formula & case & method & remark & result \\
\hline
V_O near the a-La2O3/a-SiO2 interface & within a-La2O3, 6.1 Å beyond interface 1, first shell of 4 La & TASK & one site in one model; the glass itself may hold the carrier; includes a wider rearrangement of the stack; not converged with the cell's size; the same calculation in HSE06 missed its lab check & transition level above valence band of amorphous La2O3 (+1/0) 4.04 eV \\
V_O near the a-La2O3/a-HfO2 interface & at a depth of 0.5 Å in amorphous La2O3 from interface 1, with 1 Hf and 3 La nearest neighbors & r²SCAN & one site in one model; one charge is only metastable; the glass itself may hold the carrier; the same calculation in HSE06 missed its lab check & transition level above valence band of amorphous La2O3 (-1/-2) 3.85 eV \\